First-principles data

compound & symmetry & method & remark & top zone-centre optical mode [cm^-1] \\
\hline
Au3 V1 & Pm-3m, No. 221 & DFT-PBEsol & without LO-TO splitting & 174 \\